DFT results

When boron at an interstitial site (B_i) in α-quartz silica (P3_221) (charge state +1, C1 symmetry) is calculated with PBEsol at r²SCAN's lattice (remark: the structure may be metastable in r2SCAN), the average B–O bond length over 2 bonds to the defect B is 1.316 angstrom.